Simulation summary

amorphous SiO2 bearing 4.1 OH groups per square nanometer, surface O atom (bonded to Si; accepting an H bond from N, accepting an H bond from O; 0.4 Å below the adsorbate-free surface's top heavy atom) beside reacted HNMe2 (turned into C2H8N (with H from the slab, with no bond to the surface)), adsorbate coverage of 0.69 per nm²
functional: r2SCAN on r2SCAN+rVV10 geometries
remark: one small patch, and a learned potential made the glass; the surface is metastable, as it has a lower form; other products may be lower
O Bader charge (ground state): -1.51 e
Bader charge of O with the core hole (hole charge included): -0.84 e